DFT results

r2SCAN+rVV10 run on O-adsorbed Al(100) (θ = 25.1 O/nm², initially adsorbate-free surface), 1.27 nm² supercell (remark: a rebuilt layer, which a real surface needn't reach; from a provisional projection) finished: ICOHP_avg(O–Al) for introduced O bound to 3 Al (the highest of them more than 0.6 Å above that O) = -5.53 eV, mean ICOBI per O–Al bond for added O coordinated to 3 Al and lying more than 0.6 Å below at least one of them = 0.50